Calculated properties

LAK on r2SCAN geometries gives an In atom (bonded to 6 O; 3.51 Å from the defect) at interstitial H (charge +1; as a hydroxyl; nearest metals Ga at 2.4 Å, Zn at 2.6 Å, Ga at 2.7 Å, Ga at 3.3 Å and In at 3.4 Å) in amorphous In-Ga-Zn oxide (In:Ga:Zn = 1:2:1) (remark: such values missed their lab check, which had only other elements; a learned potential made the glass) a C_Q(¹¹⁵In) of 204 MHz. r2SCAN+rVV10 predicts that a C atom (in a molecule with no bond to the surface; bonded to 3 H and C) of intact adsorbed EtCOOH on silylated SiO2 (α-cristobalite, (101) face) with 2.4 –OSi(CH₃)₃ and 2.4 residual OH per nm² (adsorbed at an areal density of 0.61/nm²) (remark: one of several forms of this termination; at best metastable, as a reacted form is lower) has a C-H bond distance of 1.09 angstrom, a C–C bond length of 1.52 angstrom and a z − z(top heavy atom of the adsorbate-free surface) of 0.8 angstrom. DD-r2SCAN predicts that Mg_{Al} in alpha-aluminum oxide (overall spin moment 1 μB when the defect charge is 0, 0 μB when it is -1) (remark: such values missed their lab check) has an effective harmonic phonon energy of the q = 0 potential energy curve in the 0/-1 configuration coordinate diagram of 59 meV, an E_rel (q = -1, from the q = 0 geometry) of 1.73 eV, a Huang–Rhys S of the final charge state -1 after a vertical transition at the geometry of charge state 0 of 25, an effective harmonic phonon energy of the q = -1 potential energy curve in the 0/-1 configuration coordinate diagram of 64 meV and a luminescence band width at 0 K for capture of an electron by the defect with charge 0 of 0.83 eV. TASK gives interstitial Ga near the interface of amorphous Al2O3 on amorphous InGa3Zn2O8 (5.2 Å into the amorphous Al2O3 from interface 2, bonded to 4 O at charge +3, bonded to 1 O at charge +1) (remark: one site in one model; a metastable level in HSE06; the same calculation in HSE06 missed its lab check) a (+2/+1) charge transition level above the VBM of amorphous InGa3Zn2O8 of 2.58 eV. r2SCAN with half a core hole gives an O atom (neighbours Ga at 1.91 Å (which has 5 O), Ga at 1.97 Å (6 O), Ga at 2.02 Å (5 O), Zn at 2.17 Å (5 O)) in amorphous In-Ga-Zn oxide (In:Ga:Zn = 1:4:1) (defect-free, quenched sample 7, 1 eV broadening, energy scale calibrated to ZnO's measured peak) (remark: not checked against measurements; a learned potential made the glass) an oxygen K-edge photoabsorption cross section at peak 1 of 2 of 0.85 Mb and an O K-edge absorption cross section at the 2nd of 2 peaks of 1.61 Mb. ωB97M-V/SMD//B3LYP-D4 with no outer waters and a literature proton hydration energy predicts that the aqueous equilibrium [Cd(C2H7O7P2)(H2O)4]⁺ ⇌ [Cd(C2H6O7P2)(H2O)4] + H⁺ (ligand, in any protonation state: 1-hydroxyethane-1,1-diphosphonate) (remark: this method missed its lab check; the method's mean absolute error on like measurements is 4.1 log units) has a dissociation constant (pKa, 25 °C) of -5.0 and a ΔG°_rxn(25 °C) of -28.3 kJ mol⁻¹. r2SCAN on HSE06 geometries predicts that N on O's site next to a vacancy of O in ZrSiO4 [I41/amd] (charge 0, spin 1/2, about Cs symmetry, nucleus: O with 1 Si at 1.63 Å and 2 Zr at 2.13 to 2.26 Å, 1.63 Å from the atom with the most spin, mean of 2 alike) (remark: this charge is never the stable one; in a test radical the isotropic part was over 25% off the all-electron value) has an isotropic ¹⁷O HFCC of -26.2 MHz and an anisotropic ¹⁷O hyperfine coupling constant b (A∥ = a + 2b) of -6.91 MHz. r2SCAN+rVV10 gives a Si dangling bond with mixed back-bonding (two O, one Si) near SiO2-covered Si(111) (1.4 Å into the amorphous SiO2 from interface 1, total charge 0, reaction: Si• + H2 → Si-H + H) (remark: one path at one site in one model; an end point may not be fully relaxed; the same calculation in HSE06 missed its lab check) a ΔE(∞), reactants and products each at infinite separation of 0.81 eV. PBEsol on r2SCAN+rVV10 geometries gives a free-standing (001) slab of monoclinic (P21/c) ZrO2 with 6 cation layers (p(2×1), clean surfaces, 1 substitutional Al at Zr sites with 1 F at O sites per 54 Å² cell, dopants in the surface cation layer) (remark: not checked against measurements) a doping energy per Al atom with corundum Al2O3 and HF as reservoirs, forming monoclinic ZrO2 and H2O of -1.209 eV per Al and a doping-induced change in the vacuum level difference (dopant-side surface minus opposite surface) of 0.33 eV. one-shot HSE06 on r2SCAN+rVV10 orbitals and geometries predicts that a freestanding (001)-oriented HfO2 thin film 6 cation layers thick, cut from the ferroelectric orthorhombic Pca2_1 phase (polar axis c, 1×2 cell, 2 OH⁻ on the positive face and 2 H⁺ on the negative face, co-doped with 1 Al for Hf and 1 F for O per 52 Å² cell, dopants in the outermost cation layer at the positive face) (remark: the same calculation in r2SCAN+rVV10 missed its lab check; includes a rearrangement of a face with the dopants in the middle) has an energy of segregation from the centre of the film (negative if exothermic) of -0.803 eV per Al. r2SCAN+rVV10 gives a shorted capacitor of wurtzite AlN (0001) between Ti-ended TiN(111) electrodes (8 cation planes thick, rock-salt TiN strained to fit the film, abrupt single-domain model, with 1 N added for each outermost cation at its top interface, polarized away from the top interface, planes counted from the interface that the polarization points away from) (remark: not checked against measurements; an electrode reconstructed) a DOS(E_F) of cation plane 1 of 1.4e-05 per eV per cation, a DOS(E_F) of cation plane 2 of 1e-05 per eV per cation, a DOS(E_F) of cation plane 3 of 1.3e-06 per eV per cation, a DOS(E_F) of cation plane 4 of 1.9e-06 per eV per cation, a DOS(E_F) of cation plane 5 of 9.7e-06 per eV per cation and a DOS(E_F) of cation plane 6 of 6e-05 per eV per cation. LAK on r2SCAN+rVV10 geometries predicts that 2H-MoTe2 (P63/mmc) with F on 2.08% of the Te sites (5.4×10²⁰ cm⁻³) (bulk layered crystal, periodic array of neutral dopants, at the undoped r2SCAN+rVV10 lattice, site symmetry m, no spin-orbit coupling) (remark: not checked against measurements; another form is close in energy, and other methods may prefer it; one dopant per cell can't show mixed charge states) has a ratio of free-carrier concentration in the host bands to dopant concentration of 0.00. r2SCAN on r2SCAN+rVV10 geometries gives the reaction Zn-O + H2 → Zn-H + H-O of one molecule with one Zn-O bond in vitreous ZnSnO3 (one typical scissile bond of 2.07 Å, first coordination shell of the attacked Zn: 4 O, of the leaving O: 3 Zn, 1 Sn at 80°, 109° and 125° from the bond) (remark: barely checked against measurements; a learned potential made the glass; other bonds change too; probably about 0.2 eV too low, to judge by coupled cluster on molecules; the search is unsure in glasses with a metal; reducing the cations instead may be far more favourable; includes the molecule's move from another atom, where it may react more easily; a higher saddle may lie on the way) an E_a (from the molecule's lowest state next to the bond) of 1.18 eV. r2SCAN+rVV10 gives the reaction Si-H* + ZnEt2 → Si-ZnEt* + C2H6 (ligand exchange on a hydrogen-ended surface) on 4H-SiC(0001), with one H on each top Si atom (slab area 0.98 nm² per cell) (remark: on the hexagonally stacked one of this polytype's two terraces; charges from the smooth valence density) a Bader charge on the reacting Si atom in the transition state of 2.04 e, a Bader charge on the reacting H atom in the transition state of -0.12 e, a Bader charge on the reacting Zn atom in the transition state of 0.74 e and a Bader charge on the reacting C atom in the transition state of -0.18 e. HISS predicts that an O vacancy near the interface of amorphous Al2O3 on SnO(001) (2.7 Å into the SnO from interface 1, total charge 0, reaction: the O vacancy + H2 → 2 H on its cations) (remark: one path at one site in one model; not checked against measurements) has an initial-state energy relative to the isolated neutral site and gas-phase H2 of 0.06 eV, a transition-state energy relative to the isolated neutral site and gas-phase H2 of 1.20 eV and a final-state energy relative to the isolated neutral site and gas-phase H2 of 0.25 eV. HSE06 (partly with r2SCAN force constants) + T-matrix and Boltzmann transport gives N on O's site in wurtzite ZnO [P63mc] (neutral, 1 unpaired electron, 1e20 defects/cm³, 300 K, relaxation-time approximation) (remark: the same calculation in r2SCAN missed its lab check; leaves out scattering by the defect's spin or reorientation; the change in the bonds probably reaches beyond the atoms calculated) a phonon frequency at 50% thermal conductivity accumulation of 2.3 THz and a phonon MFP at 50% thermal conductivity accumulation of 73 nm. r2SCAN gives an H atom (of a hydroxyl; nearest O at 0.974 and 2.16 Å; its O has Zn at 1.96 Å (which has 5 O), Zn at 2.03 Å (4 O), In at 2.56 Å (4 O)) at interstitial H (charge -1; as a hydroxyl; nearest metals Zn at 2.4 Å, Zn at 2.4 Å, Zn at 2.4 Å, Ga at 2.6 Å and In at 2.7 Å) in amorphous In-Ga-Zn oxide (In:Ga:Zn = 1:3:2) (remark: such values missed their lab check, which had only other elements; a learned potential made the glass; metals trap two of the electrons, and in HSE06 such forms are almost never as stable as charge +1; includes a lasting rearrangement of the glass) a ²H quadrupole coupling constant C_Q of 0.266 MHz and a η (EFG) of 0.03. rev-vdW-DF2 predicts that Ag_Ti in the outermost atomic layer of Ti(0001) (remark: magnetic, but relaxed without spin) has an Ag z-coordinate relative to the top atoms of the clean slab (positive towards vacuum) of 0.19 angstrom, a displacement Δr of Ag from its nominal lattice site of 0.19 angstrom, an Ag–Ti NN distance of 2.89 angstrom, a Bader charge on Ag of -1.18 e and a maximum displacement of the host atoms of 0.13 angstrom. HSE06 gives O_i near the a-Al2O3/a-In3GaZn2O8 interface (3.6 Å into the amorphous Al2O3 from interface 1, bonded to 1 Al + 1 In + 1 O at charge +1, bonded to 3 Al at charge -2) (remark: one site in one model; this method missed its lab check; includes rebonding) a ΔQ (0/-2) of 16.4 amu^½ Å. r2SCAN gives the recoil ejection of Cl from the surface of H-passivated Si(110) (initially one H per top-layer Si) with HCl added at a coverage of 3.2 nm⁻² (Cl recoil perpendicular to and away from the surface, outermost site, 1 Cl–Si surface bond, cell area 1.25 nm², 0 K) (remark: this method missed its lab check on differences between elements' cohesive energies) an energy to remove a neutral Cl atom to infinity without relaxation of 4.49 eV. HSE06 on r2SCAN geometries gives an O atom (bonded to 1 In and 2 Zn; 3.43 Å from the defect) at an O vacancy holding one H (charge +1; as H on metal; the missing O was bonded to 2 In and 1 Ga; nearest metals In at 2.0 Å, Ga at 2.0 Å, In at 2.1 Å, Ga at 3.2 Å and Zn at 3.6 Å) in amorphous 2:1:2 indium-gallium-zinc oxide (remark: such values missed their lab check; a learned potential made the glass; includes a lasting rearrangement of the glass) a ¹⁷O QCC (C_Q) of -1.64 MHz. ωB97M-V/SMD//B3LYP-D4 with no outer waters predicts that aqueous [Cd(C2HO4)(H2O)5]⁺ (octahedral, singlet, ligand bound by 1 carboxyl O, protonated at carboxyl O; ligand, in any protonation state: oxalate) has a Cd IAO atomic charge of 1.59 e, an intrinsic-atomic-orbital partial charge of the oxalate ligand of -0.83 e, an average IAO charge per water ligand of 0.05 e and an IAO charge on the most positive H of 0.433 e. HSE06 on r2SCAN geometries gives Se-substituted InGaZnO4 (R3m, 11.1% of the Ga sublattice, 1.4×10²¹ cm⁻³) (Ga/Zn layer-ordered crystal, periodic neutral dopants on C_s sites, pristine r2SCAN cell, no SOC) (remark: not checked against measurements; another form is close in energy, and other methods may prefer it) an rms electron–impurity matrix element times supercell volume at momentum transfer 0.73 Å⁻¹, 1.51 eV from the band edge of 100 eV Å³. G0W0@ωB97X-D3(BJ)//ωB97X-D3(BJ) predicts that gaseous SiHFBrI (name: bromofluoroiodosilane) has an ionization energy of occupied level 7, counted from the highest, degenerate levels grouped of 16.5 eV, an ionization energy of occupied level 8, counted from the highest, degenerate levels grouped of 16.7 eV and an ionization energy of occupied level 9, counted from the highest, degenerate levels grouped of 19.1 eV. r2SCAN gives interstitial F in non-crystalline In-Zn oxide of metal ratio In:Zn = 1:5 (q = -1, μ_3-fluoride, Zn–F = 1.96, 2.04, 2.10 Å) (remark: a learned potential made the glass) a maximum harmonic wavenumber ν̃_max of the defect atoms, host held fixed of 430 cm-1 and a Bader charge on that F atom of -0.80 e. DD-r2SCAN predicts that the (La_{Hf}–Y_{Hf}) defect complex in hafnon (hafnium orthosilicate) (ground-state configuration in each charge state) (remark: the supercell may bias an open shell's anisotropy; not checked against measurements) has a P_min (q = 0), lowest principal value of the elastic dipole tensor P_ij (P > 0 for expansion) of 40.3 eV, an intermediate principal elastic dipole component, charge 0 (sign convention: positive = expansive) of 40.6 eV and a largest eigenvalue of the defect force-dipole tensor at charge 0 (positive when the defect expands the lattice) of 51.5 eV. BEEF-vdW on rescaled rev-vdW-DF2 geometries gives outward C diffusion at the (111) surface of ferromagnetic Ni (2.1 C atoms/nm², from the lowest-energy site at a depth of 2.15–4.3 Å to the lowest-energy site within 2.15 Å below the surface) (remark: the same calculation in rev-vdW-DF2 missed its lab check) an overall activation energy (no ZPE) of 1.81 eV. a mean-field microkinetic model on RPBE//rev-vdW-DF2 (worse than guessing on published processes) predicts that thermal ALD of NiAl on Al-terminated NiAl(100) from NiCp(NO), then AlCl3, then H2 (doses: 10 Pa for 2 s then 100 Pa for 10 s then 100 Pa for 10 s, with 5 s purges) (remark: this model missed its lab check; growth from the precursor alone may be false; the precursor already loosens a ligand as it lands; the model has no sink for the precursor's carbon, so any that stays limits growth; saturation is unsure, as dense layers rebuild the surface; no growth of NiAl, with solid Al2O3 favoured; that may be false, as this functional puts deposition too far uphill; not yet steady) has a net Al atom uptake per ALD cycle at 400 °C of 0.010 atoms/nm² and a net Ni atom uptake per ALD cycle at 400 °C of 0.018 atoms/nm². r2SCAN+rVV10//rev-vdW-DF2 predicts that SiH2I2* → SiHI2* + H* on Co/Si-terminated CoSi(100) with 3.2 Me-amd per nm² (1.56 nm² cell, Me-amd: N,N'-dimethylacetamidinate) (remark: not checked against measurements; it may split as it lands; the layer rearranges into a lower form than its reference; the layer has a lower arrangement that the search missed; the slab's lower magnetic state isn't used) has a ΔE of reaction with adsorbates at infinite separation of -1.10 eV. optB88-vdW//rev-vdW-DF2 gives H adsorbed as a single atom on RhAl(110) with Al/Rh termination and 3.0 AlCl units per nm² preadsorbed (cell cross-section 1.01 nm^2) (remark: the same calculation in rev-vdW-DF2 missed its lab check on clean surfaces; the search may have missed a lower arrangement of the layer) a ΔE_form, H2(g) reference of -0.36 eV and a weakening of adsorption relative to the clean surface (positive if weaker) of 0.07 eV. r2SCAN on HSE06 geometries predicts that the (F_{O}–Ti_{Zr}) defect complex in monoclinic zirconium dioxide [P21/c, monoclinic] (charge -1, spin 1, on the O site with 3 Zr at a mean 2.09 Å, about C1 symmetry, nucleus: O with 3 Zr at 2.11 to 2.22 Å and 1 Ti at 2.18 Å, 2.18 Å from the atom with the most spin) (remark: in a test radical the isotropic part was over 25% off the all-electron value) has an isotropic ¹⁷O HFCC of -0.33 MHz and an anisotropic ¹⁷O hyperfine coupling constant b (A∥ = a + 2b) of -1.62 MHz. B3LYP-D4/C-PCM gives aqueous-phase Si–O bond cleavage by H2O in a Si(CH3)2(OH)-OH cluster model of low-k organosilicate glass (microsolvated by 3 additional waters, in pure water, associative channel) (remark: this method missed its lab check) a rise in G at 25 °C evaluated between the same two points as the ωB97M-V barrier of 142.3 kJ mol⁻¹.